Formula & Symmetry & System & Functional & Remark & Result \\
\hline
lanthanum yttrium nickel germanide (LaYNi2Ge4) & Amm2, no. 38 & (110)-oriented surface, 4.4 Å film & DFT-r2SCAN & - & workfunction 3.75 eV \\
magnesium rhodium cobalt silicide (MgRhCoSi) & F-43m, no. 216 & - & DFT-r2SCAN & - & lattice constant a 5.812 Å; ρ_calc 7.248 g/cm³; average nearest-neighbor distance 2.517 Å; minimum atomic pair distance r_min 2.517 Å \\
Mo8P5 & Pm & As substituting for P (site 3 of 5), 1 in 10 & DFT-r2SCAN & - & energy of substitution 1.20 eV \\
cobalt tungsten silicide (Co2WSi2) & I4/mmm, no. 139 & Mo_W, 1 in 5 & r2SCAN+rVV10+SOC & doubtful: it includes the strain energy of another functional's geometry & energy of substitution -0.72 eV \\
ZnCN2 & I-42d & (110) surface, 9.3 Å film & DFT-r2SCAN & - & CBM depth below vacuum 2.74 eV \\
intermetallic VRh2Pt (100) & Ama2, no. 40 & 4.3 Å film & MS1 & - & workfunction 5.15 eV \\
Ag2AlGaS2Te2 & C2, no. 5 & - & PET-OMat-S (machine-learned potential) & - & bulk elastic modulus 44 GPa \\
intermetallic CaPtIn5 & P4/mmm, no. 123 & Co_Pt, 1 in 4 & PET-OMat-S (machine-learned potential) & - & energy of substitution 1.52 eV \\